Computed values

crystal; space group; case; functional; result; experiment
NaGdO2; I4_1/amd; (001)-oriented surface, slab: large; the study of adsorption in HSE06+D4 (starting from r²SCAN's structures); ΔE_ads(CO) at the HSE06-D4 level -1.05 eV; -
Ag3AsS4; Pmn21; -; the study of doping limits (r²SCAN, against HSE06's band edges); upper limit of the Fermi level under n-type doping, measured down from the CBM 0.375 eV; -
double perovskite Sr2InOsO6; -; -; r²SCAN; volume 13.1 A^3/atom; -
Cd3Se2S; Cc; H_i; r²SCAN+rVV10; "change in cell volume induced by one extra hydrogen atom 24.2 Å^3; change in total magnetic moment of the cell on adding one H atom 0.00 μB"; -
Mn2Co; I4/mmm; -; r²SCAN; mean energy for a set of vacant lattice sites 2.20 eV; -
Rb2Pb2Se3; I2_13; neutral V_Se; r²SCAN+rVV10; ΔM_tot per vacancy 0.00 μB; -
MgTi5N6; C2/m; (10-1) surface, slab: large; BEEF-vdW, on RPBE's structures; CO adsorption energy (BEEF-vdW) -0.52 eV; -
hexagonal Fe3Ge; -; (21-30)-oriented surface; r²SCAN; surface energy σ 1.70 J/m2; -
CdIn4As4Se; R3m; -; r²SCAN+rVV10; calculated energy gap 0.14 eV; -
Ta3Cr3N; Fd-3m; -; r²SCAN+rVV10; "G-modulus 144 GPa; Young's modulus E 366 GPa"; -
Y2O2Te; I4/mmm; (100)-oriented surface; band alignment in G0W0 (on r²SCAN's bands); "quasiparticle ionisation energy (IE) from G_0W_0 4.86 eV; depth of the G0W0 quasiparticle conduction band edge below the vacuum level 2.61 eV"; -
Nb4SiC3 MAX phase; -; (10-10)-oriented surface; the study of adsorption in HSE06+D4 (starting from r²SCAN's structures); energy of adsorption of oxygen from D4-corrected HSE06 -1.20 eV; -
HfAu3; Pmmn; -; r²SCAN+rVV10; net magnetization 0.00 μB/atom; -
Pd5Te7; C2/m; (110)-oriented surface; r²SCAN; E_vac − EF 4.70 eV; -
CaAl2Si2-type BaCd2As2; P-3m1; -; r²SCAN; "mass density 6.14 g cm⁻³; ΔE vs. competing phases -86 meV/atom; cohesion energy 2.79 eV atom⁻¹"; -
Ta2Si; I4/mcm; (312)-oriented surface; r²SCAN; E_vac − EF 4.19 eV; -
NbReSi; P-62m; (10-11)-oriented surface; r²SCAN; E_vac − EF 4.12 eV; -
NaSnP; P6_3mc; -; HSE06+D3; net magnetization 0.00 μB/atom; -
Zn2GaO2N; Cmc2_1; -; HSE06; net magnetization 0.00 μB/atom; -
Na3NbO4; Pmn2_1; treated as non-magnetic; r²SCAN+U+rVV10; mass density 3.26 g cm⁻³; Na3NbO4 (monoclinic, C2/m): density = 3.84 g/cm³
Nb6RhAu; Pm-3; -; PBEsol; "G-modulus 87 GPa; Young's modulus E 229 GPa"; -
Mn3FeCo4; P4/mmm; -; r²SCAN; lowest E_f (antisite pair) -0.54 eV; -
Bi4Sb2Se3; P-3m1; -; HSE06+D3; lowest E_f (antisite pair) 0.47 eV; -
Sc2Mo3O12; Pbcn; -; HSE06; "calculated min. direct gap 5.30 eV; calculated Eg (with SOC) 5.22 eV; mass density 3.03 g cm⁻³; ΔE vs. competing phases -120 meV/atom"; -